Calculated properties

Crystal, Symmetry, System, Method, Product of resistivity and electron mean free path along the c direction [10⁻¹⁶ Ω m²], E_strain [meV atom⁻¹], Mean biaxial stress (tension positive) [GPa]
B2 ZrRu, Pm-3m, +3% biaxial strain parallel to (001), DFT-PBEsol, 16.71, 34.49, 10.81